Calculated properties

HISS gives V_O defect in amorphous InGaZnO<sub>4</sub> with a low density of 5.53 g/cm³ (average over sites) (remark: a learned potential made the glass; not checked against measurements; some of its traps are shallow in r2SCAN, and may ionise in a larger cell) an E<sub>CBM</sub> - E(0/2+) of 0.40 eV, an E<sub>CBM</sub> − ε(+2/0), with any energy-lowering hop made in each charge state of 0.28 eV and an E<sub>C</sub> − ε(+2/0), both charge states at one site of 0.49 eV.